Computed values

According to HSE06, SrZnFe(PO4)2 (P-1) has a largest sphere-integrated Fe moment magnitude of 3.43 Bohr magnetons. According to r²SCAN, Sc3ZrRu (C2/m) has an average Bader volume per Sc atom of 15.0 Å^3, an average Bader volume per Zr atom of 31.2 Å^3 and an average Bader volume per Ru atom of 31.3 Å^3. At the r²SCAN level, LaWO4Br (C2/m, No. 12) shows an average Bader volume per La atom of 19.0 Å^3, an average Bader volume per W atom of 11.7 Å^3, an average Bader volume per O atom of 17.5 Å^3 and an average Bader volume per Br atom of 38.4 Å^3. According to r2SCAN+U, CsCeIn2Cl6 (R3) has a principal component of the electric field gradient at the cesium site of 5.46 ×10²¹ V/m², a quadrupole asymmetry parameter for cesium of 0.00, a Cs quadrupolar coupling constant C_Q (absolute value) of 0.453 MHz and a highest nuclear quadrupole resonance frequency of cesium of 0.097 MHz. At the r2SCAN with spin–orbit coupling level, SrY2MnN4 (Cmcm, No. 63) shows a Mn orbital moment for magnetization along the b axis of -0.017 Bohr magnetons and a Mn orbital moment for magnetization along the a axis of -0.013 Bohr magnetons. At the r2SCAN+rVV10 level, CsRb2Br3 (Immm, No. 71) shows a conduction-band effective mass of 0.39 mₑ. According to r²SCAN, Sc4CuC2Sb (P-6m2, No. 187) has a real part of the dielectric constant at a wavelength of 633 nm of 4.8 and an imaginary part of the dielectric function at 633 nm of 15. At the r²SCAN level, Mg14FeSn (Amm2) shows a N(E_F) with SOC of 0.39 per eV per atom. At the r2SCAN+rVV10 level, MnSn3Te4 (Cmmm, No. 65) shows a fractional change in magnetic moment per fractional change in volume of 0.16 and a bulk modulus (K) of 48.9 GPa. According to r2SCAN+rVV10 shifted to the HSE06 gap, Tl2Sc2UTe6 (C2/m, No. 12) has a long-wavelength refractive index of 3.05, an ion-clamped dielectric constant of 9.31, an index of refraction n for 589 nm light of 3.57, a long-wavelength Δn of 0.137, a birefringence value (Δn) at λ = 589 nm of 0.355 and a direct absorption onset at α = 1 μm⁻¹ of 1.40 eV. At the r²SCAN level, Ca2Cu4GaSi3 (P4mm, No. 99) shows a cell volume per atom of 16 Å3/atom. According to r²SCAN, Tb3Cu4Ge4 (Immm, No. 71) has a wavelength at the reflectance minimum of 540 nm and a reflectance at the dip minimum of 43 %.